First-principles data

compound; symmetry; case; functional; area fraction of {211} facets in the Wulff shape [%]
GeMgP2; I-42d, no. 122; face: (2 1 1); r2SCAN+rVV10; 4